First-principles data

With r2SCAN, we obtain for MnCoB3 (Cmcm) a Co quadrupolar coupling constant CQ (absolute value) of 11.3 MHz and a highest nuclear quadrupole resonance frequency of cobalt of 2.22 MHz.
Calculations on La4MgZn2Ga (R-3m) with r2SCAN yield a Zn quadrupolar coupling constant CQ (absolute value) of 1.12 MHz, a highest nuclear quadrupole resonance frequency of zinc of 0.336 MHz, a Vzz at the Ga nucleus of 0.26 ×10²¹ V/m², a (Vxx − Vyy)/Vzz at the Ga site of 0.00, a Ga quadrupolar coupling constant CQ (absolute value) of 1.07 MHz and a highest nuclear quadrupole resonance frequency of gallium of 0.536 MHz.
Calculations on ScOF (P21/c) with r2SCAN yield an O quadrupolar coupling constant CQ (absolute value) of 0.626 MHz, a highest nuclear quadrupole resonance frequency of oxygen of 0.183 MHz, a Vzz at the F nucleus of -4.08 ×10²¹ V/m² and a (Vxx − Vyy)/Vzz at the F site of 0.61.
Calculations on TaOBrCl2 (C2/m) with r2SCAN+rVV10 yield an O quadrupolar coupling constant CQ (absolute value) of 0.404 MHz, a highest nuclear quadrupole resonance frequency of oxygen of 0.118 MHz, a Vzz at the Br nucleus of 17.3 ×10²¹ V/m², a (Vxx − Vyy)/Vzz at the Br site of 0.68, a Br quadrupolar coupling constant CQ (absolute value) of 129 MHz and a highest nuclear quadrupole resonance frequency of bromine of 69.5 MHz.
Calculations on CoTa2O6 (P42/mnm) with r2SCAN+U yield a Ta quadrupolar coupling constant CQ (absolute value) of 616 MHz and a highest nuclear quadrupole resonance frequency of tantalum of 126 MHz.
Calculations on Hf6ZrTi (Amm2) with r2SCAN yield a Ti quadrupolar coupling constant CQ (absolute value) of 9.59 MHz and a highest nuclear quadrupole resonance frequency of titanium of 2.05 MHz.
With r2SCAN, we obtain for Sc2GaGe2 (Immm) a Ga quadrupolar coupling constant CQ (absolute value) of 27.1 MHz, a highest nuclear quadrupole resonance frequency of gallium of 15.6 MHz, a Vzz at the Ge nucleus of -10.7 ×10²¹ V/m², a (Vxx − Vyy)/Vzz at the Ge site of 0.89, a Ge quadrupolar coupling constant CQ (absolute value) of 50.9 MHz and a highest nuclear quadrupole resonance frequency of germanium of 7.91 MHz.
Calculations on NiRuSb6 (C2/m) with r2SCAN yield a Ru quadrupolar coupling constant CQ (absolute value) of 26.8 MHz and a highest nuclear quadrupole resonance frequency of ruthenium of 8.03 MHz.
Calculations on MnZn6 (Fm-3m) with r2SCAN yield a Zn quadrupolar coupling constant CQ (absolute value) of 21.3 MHz and a highest nuclear quadrupole resonance frequency of zinc of 6.27 MHz.
With r2SCAN, we obtain for Sc2Ni4GaGe3 (P-4m2) a Ga quadrupolar coupling constant CQ (absolute value) of 19.1 MHz and a highest nuclear quadrupole resonance frequency of gallium of 9.55 MHz.
Calculations on TiV2Pt9 (P4/mmm) with r2SCAN yield a V quadrupolar coupling constant CQ (absolute value) of 0.386 MHz and a highest nuclear quadrupole resonance frequency of vanadium of 0.083 MHz.
Calculations on PdCu2Ga8 (C2/m) with r2SCAN yield a Cu quadrupolar coupling constant CQ (absolute value) of 5.35 MHz and a highest nuclear quadrupole resonance frequency of copper of 2.91 MHz.